- polar Pca2₁ phase of HfO2 with 6.25 cat.% Dy and compensating vacancies on 1.56% of O sites, fully relaxed, one Hf30Dy2O63 SQS, uniform shift-across (SA) switching path through Pbcm, O passing through the cation planes: HSE06 on r²SCAN+rVV10 geometries (remark: not checked against measurements) ΔE_sw (switching barrier) 190.7 meV per formula unit
- wz-AlN with a cation-site Y concentration of 50%, zero stress, single Al24Y24N48 SQS, homogeneous polarization switching via the nonpolar h-BN-like phase: r²SCAN+rVV10 (remark: not checked against measurements) ΔE_sw (switching barrier) 144.5 meV per formula unit, energy offset of the reversed-polarization state from the starting state, without dopant migration 13.6 meV per formula unit